First-principles data

Within rVV10, tetragonal Ni5AlSe2 (I4/mmm, #139) is found to have a ΔHf of -0.38 eV atom⁻¹.
Within r2SCAN+D4, monoclinic LuSbI6 (C2, #5) is found to have a ΔHf of -1.23 eV atom⁻¹.
tetragonal SnPb3 (I-42d, #122) was studied in DFT (PBEsol), where its ΔHf equals 0.09 eV atom⁻¹.
Rb2SrSn2Se4 (C2/m) was studied in PET-OMat-S (machine-learned potential), where its ΔHf equals -1.07 eV atom⁻¹.
Within PET-OMat-S+D3(BJ) (machine-learned potential), orthorhombic Cu2SiS3 (Imm2, #44) is found to have a ΔHf of -0.51 eV atom⁻¹.
Within r2SCAN meta-GGA, orthorhombic W2MoVO8 (Cmmm, #65) is found to have a ΔHf of -2.24 eV atom⁻¹.
monoclinic ordered LaFeSi1.25Ge0.75 (Cm, #8) was studied in SevenNet-0 (machine-learned potential), where its ΔHf equals -0.67 eV atom⁻¹.
monoclinic Y2Pd2Pt4Si (C2/m, #12) was studied in PET-MAD-S 1.6 (machine-learned potential), where its ΔHf equals -1.10 eV atom⁻¹.
K2PtCl6-type K2TiCl6 was studied in SevenNet-l3i5 (machine-learned potential), where its ΔHf equals -1.83 eV atom⁻¹. In experiments on K2TiCl6 (Fm-3m), the formation enthalpy is -1747 kJ/mol.
monoclinic Ti3Mo5 (C2/m, #12) was studied in r2SCAN meta-GGA, where its ΔHf equals -0.10 eV atom⁻¹.
Within HSE06 hybrid DFT, rhombohedral SrIrZn2 (R-3m, #166) (remark: doubtful: it includes the strain energy of another functional's geometry) is found to have a ΔHf of -0.30 eV atom⁻¹.
Na3LiH4Se4 (P2) was studied in r2SCAN meta-GGA, where its ΔHf equals -0.70 eV atom⁻¹.
inverse Heusler Mn2FeGa (F-43m, #216) was studied in r2SCAN meta-GGA (remark: doubtful: it includes the strain energy of another functional's geometry), where its ΔHf equals 0.09 eV atom⁻¹.
Within PET-OMAD-S (machine-learned potential), In3GaAl4N6P2 (Cm) is found to have a ΔHf of -0.50 eV atom⁻¹.
wurtzite ZnSe (P63mc, #186) was studied in vdW-DF2, where its ΔHf equals -0.75 eV atom⁻¹. Measurements on ZnSe (F-43m) find a formation enthalpy of -163.2 kJ/mol, or -0.8457 eV/atom (298 K).
tetragonal Fe2MnGeN (I4/mcm, #140) was studied in r2SCAN meta-GGA (remark: doubtful: it includes the strain energy of another functional's geometry), where its ΔHf equals 0.04 eV atom⁻¹.
tetragonal NiAu2Zn3 (P4/mmm, #123) was studied in r2SCAN meta-GGA, where its ΔHf equals -0.21 eV atom⁻¹.
tetragonal Sr3Au2Sn (P4/mmm, #123) was studied in HSE06 hybrid DFT (remark: doubtful: it includes the strain energy of another functional's geometry), where its ΔHf equals -0.64 eV atom⁻¹.
Within HSE06 hybrid DFT, LaZnPO (P4/nmm) is found to have a ΔHf of -2.01 eV atom⁻¹.
rhombohedral Ta5Ni8 (R-3m, #166) was studied in r2SCAN+rVV10, where its ΔHf equals -0.22 eV atom⁻¹.
Within DFT (PBEsol), Hg2Zn3Se2Te3 (R3m) is found to have a ΔHf of -0.34 eV atom⁻¹.
Within DFT (PBEsol), orthorhombic CdHg2SeTe2 (Imm2, #44) is found to have a ΔHf of -0.25 eV atom⁻¹.
tetragonal LiCl (P42/mnm, #136) was studied in DFT (PBEsol), where its ΔHf equals -1.86 eV atom⁻¹. Experimentally, LiCl (cubic, Fm-3m) has a formation enthalpy of -408.4 kJ/mol (298 K).
Within OFR2, monoclinic NbMoSe2Te2 (Cm, #8) (remark: doubtful: it includes the strain energy of another functional's geometry) is found to have a ΔHf of -0.60 eV atom⁻¹.
Within r2SCAN meta-GGA, cubic RhCoZnSn (F-43m, #216) (remark: doubtful: it includes the strain energy of another functional's geometry) is found to have a ΔHf of -0.21 eV atom⁻¹.
monoclinic Sr4RhAg2 (C2/m, #12) was studied in r2SCAN meta-GGA, where its ΔHf equals -0.21 eV atom⁻¹.
orthorhombic Pd2Ge3 (Pnma, #62) was studied in r2SCAN-L (remark: doubtful: it includes the strain energy of another functional's geometry), where its ΔHf equals -0.22 eV atom⁻¹.
Within r2SCAN+SOC, BaCuSe2 (P4/nmm) is found to have a ΔHf of -1.31 eV atom⁻¹.
orthorhombic La3IrAu (Cmcm, #63) was studied in SevenNet-0 (machine-learned potential), where its ΔHf equals -0.72 eV atom⁻¹.
orthorhombic HfPd8Al2 (Immm, #71) was studied in HSE06 hybrid DFT (remark: doubtful: it includes the strain energy of another functional's geometry), where its ΔHf equals -0.90 eV atom⁻¹.
Within r2SCAN meta-GGA, tetragonal Hf2VZn (P4/mmm, #123) is found to have a ΔHf of -0.05 eV atom⁻¹.
Within PET-OMat-S (machine-learned potential), cubic Nb2CrMn (Fm-3m, #225) is found to have a ΔHf of -0.04 eV atom⁻¹.